DFT results

crystal  space group  case  theory  E_form [eV]
Mg2RhAl3  P63/mmc  neutral Mg-on-Rh antisite, 36-atom cell, from the pure elements  r²SCAN  3.01